Calculated properties

1. near-interface Ge dangling bond backed by three O, GeO₂ on Ge(001), 3.7 Å into the amorphous GeO2 from interface 2, total charge 0, reaction: Ge-H + NH3 → Ge-NH2 + H2: r²SCAN+rVV10 (remark: one path at one site in one model; the bonds that change differ from those named; the products have a lower arrangement; not checked against measurements) relative energy of the final state (zero = neutral passivated site alone + NH₃ gas) 0.10 eV
2. SiO₂ on a Si(001) substrate (model #2), Si dangling bond (backed by three Si, a centre of the Pb family) near the interface, 1.2 Å into the Si from interface 2, total charge 0, reaction: Si-H + NH3 → Si-NH2 + H2: RPBE (remark: one path at one site in one model; the bonds that change differ from those named; the products have a lower arrangement; not checked against measurements) relative energy of the final state (zero = neutral passivated site alone + NH₃ gas) 2.01 eV